DFT results

At the r2SCAN shifted to the HSE06 gap level, rhombohedral RbPd₂O₃ (R3̄m) shows a refractive index at 589 nm (E ⊥ c) of 2.77 and a n (E ∥ c, λ = 589 nm) of 2.08.